{"formula": "Cu₂InAlSe₄", "sg": "I4̄2m", "xc": "r²SCAN", "electron effective mass m_n* (density of states) [mₑ]": 0.10, "effective DOS N_c (T = 300 K) [per cm³]": 7.9e+17, "CB1–CB2 separation [eV]": 1.47, "hole effective mass m_p* [mₑ]": 0.77, "valence-band density-of-states effective mass [mₑ]": 1.6, "VB effective density of states at room temperature [per cm³]": 5.2e+19}
{"formula": "LaMgCoGa₂", "sg": "P4/mmm", "xc": "r²SCAN", "magnetization M [μB per atom]": 0.0}